formula & space group & case & theory & remark & result \\
\hline
ScAgF$_4$ & P2$_1$/c, no. 14 & - & AM05 & doubtful: it includes the strain energy of another functional's geometry & formation energy per atom -3.0 eV atom⁻¹ \\
TiAl3-type Pd$_3$In & - & Sc-on-Pd substitution (site 2 of 2), 1 out of 24 & r²SCAN & - & D(E) averaged from about 0.4 eV below to about 0.4 eV above E$_F$ 0.392 states/eV per atom \\
Pd$_2$PtGe$_2$(010) surface & Cmc2$_1$, no. 36 & 6.8 Å thick film & vdW-DF-cx & - & E$_{vac}$ − E$_F$ 4.4 eV \\
boron monoselenide & - & Si-on-B substitution in a sheet, 1 out of 32 & HISS & - & computed largest energy gap near the Fermi level 3.750 eV; net spin magnetic moment per cell 1 μ_B; maximum spin magnetic moment on a single atom 0.076 μ_B \\
MgSnPAs(010) surface & Cc, no. 9 & 12.7 Å thick film & HSE06 & - & specific surface energy 0.7 J m⁻² \\
CaAg$_2$In$_5$ & Immm, no. 71 & Zn-on-Ag substitution, 1 out of 6 & LDA & - & D(E) averaged from about 0.4 eV below to about 0.4 eV above E$_F$ 0.322 states/eV per atom \\
Ba$_2$PtPd(100) surface & P2$_1$/m, no. 11 & 11.4 Å thick film & WC & - & computed electronic band gap 0.0 eV \\
Hf3Ti4N7 & R3m & - & MACE-MPA-0 (machine-learned potential) & - & elastic tensor component C$_{44}$ 162.5 GPa; Hill-averaged Poisson ratio 0.264 \\
Hg2STe & I-42d & (110) surface, 4.4 Å film & PBEsol+D3(BJ) & - & ionization potential 5.2 eV \\
zinc-blende indium arsenide & - & Cl-on-As substitution, 1 out of 16 & GGA-PBEsol & doubtful & substitution energy 0.6 eV \\
Sb2AsS2 & C2/m & Be substituting for As, 1 in 6 & rVV10 & - & substitution energy 1.6 eV \\
Hg$_5$ZnS$_6$ & P3m1, no. 156 & neutral Hg self-interstitial, 36-atom supercell, referenced to the pure elements & HSE06 & doubtful: it includes the strain energy of another functional's geometry & ΔE$_f$ 1.8 eV \\